Calculated properties

[rev-vdW-DF2] InAlS3 in R3m: elastic constant C33 = 44.82 GPa, elastic constant C44 = 11.98 GPa, Poisson's ratio (Hill average) = 0.279
[r2SCAN] BiInS3 (bismuth indium sulfide) in P2_1/m, +0.8% (010) biaxial strain: static permittivity = 39.8
[SevenNet-0 (machine-learned potential)] Pb4ZnS5 (lead zinc sulfide) in I-4m2: lowest optical phonon at the zone centre (negative if imaginary) = -27.30 cm⁻¹
[r2SCAN] Zr6Cr3Ir2Pt intermetallic in Cmmm: density of states within about 0.4 eV of the Fermi level = 0.653 states/eV per atom, spin polarisation near the Fermi level = -44.60 %, largest spin moment on one atom = 2.038 μB
[WC] Mg3NF3 in Pm-3m: calculated band gap = 3.82 eV
[HSE06] MgPdGa intermetallic in P-6m2: calculated band gap = 0.00 eV
[r2SCAN] ScSi2 (scandium silicide) in P2_1/m: calculated band gap = 0.00 eV
[PBEsol] CdMnP (cadmium manganese phosphide) in P4/nmm (remark: without LO-TO splitting): top optical phonon = 373 cm-1
[r2SCAN] SrAgZnGa in Cm: density of states within about 0.4 eV of the Fermi level = 0.436 states/eV per atom, highest zone-centre vibration of the computed cell = 193.1 cm⁻¹
[r2SCAN+D3(BJ)] SICl in P1, using the SeICl cell parameters (remark: without LO-TO splitting): top optical phonon = 471 cm-1
[PBEsol] Ni3InSn2 intermetallic in P6/mmm: energy of formation = -0.30 eV/atom
[PBE0] scheelite-type YVO4: calculated smallest direct gap = 5.151 eV; vs measured: YVO4 (I41/amd): optical gap 4.0 eV (approximate absorption edge)
[PBEsol] Al2PAs in P2_1/m: shear modulus (Hill average) = 38.16 GPa, Young's modulus (Hill average) = 97.01 GPa, Poisson's ratio (Hill average) = 0.271, Vickers hardness (empirical estimate) = 5.761 GPa, longitudinal speed of sound in a polycrystal = 6.400 km/s
[r2SCAN] MgCdZn2Se2S2 in C2: volume = 23.3 Å³/atom
[HISS] Sc4S4TeSe in Imm2: calculated smallest direct gap = 2.840 eV
[MACE-MPA-0+D3(BJ) (machine-learned potential)] MgGeSb2O8 in C2/m: lowest optical phonon at the zone centre (negative if imaginary) = 96.48 cm⁻¹
[HSE06] Ba5Ta4O15 in P-3m1, -1.6% uniaxial strain along [1-100]: calculated smallest direct gap = 4.702 eV, energy relative to the unstrained cell = 2.394 meV/atom, uniaxial stress, positive in tension = -3.372 GPa
[HSE06] Au2In2SeS3 in Cm: calculated smallest direct gap = 3.026 eV
[r2SCAN] SrAl4S7 (strontium aluminum sulfide) in C2/c, [010] axis strained by +2%, remaining dimensions unchanged: mean distance to the nearest neighbour = 2.298 Å, shortest distance from Sr to its first shell of neighbours = 2.954 Å, longest distance from Sr to its first shell of neighbours = 3.404 Å
[r2SCAN] CaPtTe in I41md: density of states within about 0.2 eV of the Fermi level = 0.283 states/eV per atom
[r2SCAN] In4GaAsSb4 in Imm2, +1.2% (001) biaxial strain: energy relative to the unstrained cell = 1.919 meV/atom, mean in-plane stress, positive in tension = 0.773 GPa
[GFN1-xTB (tight binding)] Al5P4Sb in I-4, -4.5% biaxial strain in the (001) plane, other dimensions held: energy relative to the unstrained cell = 49.84 meV/atom, mean in-plane stress, positive in tension = -9.097 GPa
[PBEsol+DMFT] TiPt2O6 (titanium platinum oxide) in P-31m: largest lasting moment of a d shell in the paramagnet = 0.000 μB, largest instantaneous moment of a d shell = 1.150 μB
[r2SCAN] Sr10MgCd in I4/mmm: density of states within about 0.4 eV of the Fermi level = 1.108 states/eV per atom, shear modulus (Hill average) = 6.83 GPa, Young's modulus (Hill average) = 17.61 GPa, elastic constant C11 = 22.38 GPa, elastic constant C12 = 8.45 GPa, elastic constant C13 = 11.96 GPa